Calculated properties

amorphous In-Ga-Zn oxide (In:Ga:Zn = 2:1:3), O atom (bonded to 2 In and 2 Zn; 2.78 Å from the defect) at an O vacancy holding one H (charge +1; as H on metal; the missing O was bonded to 2 In and 1 Ga; nearest metals In at 2.1 Å, In at 2.3 Å, Ga at 2.7 Å, Zn at 3.0 Å and Ga at 3.2 Å) by r2SCAN (remark: not checked against measurements; a learned potential made the glass; includes a lasting rearrangement of the glass; without the cell's charged background, about 0.2 eV higher per unit of positive charge; with the core hole its sign may differ) => initial-state O 1s binding-energy shift (relative to its element's mean in the defect-free film) -0.01 eV, initial-state O 1s binding-energy shift (relative to the same atom without the defect) 0.14 eV